At the r2SCAN level, Ba2CrVSO5 in I4mm (on the lattice of Ba2CrNbSO5) shows a magnetic moment of 0.30 μB per atom.
At the WC level, GaCuMn in P6_3/mmc (ε_biax = +2.4% in the (11-20) plane) shows a magnetic moment of 1.06 μB per atom.
According to r2SCAN, Gd3MgO in R-3m has a magnetic moment of 0.00 μB per atom.
According to r2SCAN, ZnMnIn2F6 in Fm-3m has a magnetic moment of 0.50 μB per atom.
At the HSE06 level, Sr2MnO3 in Immm (-0.5% uniaxial strain along [010]) (remark: doubtful: the k-mesh, or the interpolation on it, may be too coarse) shows a magnetic moment of 0.61 μB per atom.
At the PBEsol level, Cd2Mn2SSe3 in R3m (remark: not the ground state) shows a magnetic moment of 1.18 μB per atom.
At the LDA level, VBi2O5 in Cmc2_1 shows a magnetic moment of 0.05 μB per atom.
At the PBEsol+SOC level, FeMn2Ti3 in P4/mmm (ε_biax = +3% in the (001) plane) shows a magnetic moment of 0.21 μB per atom.
According to PBEsol, W2MnRu in Fm-3m has a magnetic moment of 0.36 μB per atom.
According to PBEsol, GaMn2AgTe4 in I-42m (with the lattice vectors of AgMn2InTe4) has a magnetic moment of 0.00 μB per atom.
According to PBEsol+SOC, Co3CuAl2 in P4mm (+3% biaxial strain in the (001) plane) has a magnetic moment of 0.41 μB per atom.
According to rMS-RPBEl, Ag8TiZrSc2 in I4/mmm has a magnetic moment of 0.11 μB per atom.
Measurements on Ni2Gd (Fd-3m) find a saturation moment per atom of 2.37 μB (cubic, low temperature, magnetization). According to PBEsol, Ni2Gd in Fd-3m has a magnetic moment of 0.00 μB per atom.
According to PBEsol, CoCsS2 in Immm has a magnetic moment of 0.14 μB per atom.
At the AM05+SOC level, VBaF6 in R-3m shows a magnetic moment of 0.12 μB per atom.
According to r2SCAN, Fe2ErSi2 in I4/mmm (ε_biax = +2% in the (001) plane) has a magnetic moment of 0.93 μB per atom.
According to r2SCAN, SrMn2Bi2 in P-3m1 (remark: not the ground state) has a magnetic moment of 1.98 μB per atom.
According to rMS-RPBEl, ZnFe6Si in P4/mmm has a magnetic moment of 1.69 μB per atom.
According to PBEsol, MnTiBa2Se6 in P-3m1 ((0001) plane strained biaxially by +2.25%, remaining dimensions unchanged) (remark: not the ground state) has a magnetic moment of 0.28 μB per atom.
According to optPBE-vdW, PtNO2F6 in Cmmm (pressure: 1.5 GPa) has a magnetic moment of 0.10 μB per atom.
Experimentally, unstrained LaFeO3 (orthorhombic perovskite, Pnma) has a saturation moment per atom of 0.0088 μB (single crystal, in a saturating field, weak ferromagnetic moment of canted antiferromagnet). According to r2SCAN, rhombohedral LaFeO3 in R-3c (-1% uniaxial strain along [0001]) has a magnetic moment of 0.98 μB per atom.
According to PBEsol, AgPd2V in I4/mmm (with the lattice vectors of VPd2Cu) has a magnetic moment of 0.00 μB per atom.
According to HSE06, AgCo2Ru in P3m1 (remark: doubtful) has a magnetic moment of 0.85 μB per atom.
At the r2SCAN level, CuAcSeO6 in P312 (with the lattice vectors of AcCuTeO6) (remark: doubtful: two programs disagree under PBEsol) shows a magnetic moment of 0.22 μB per atom.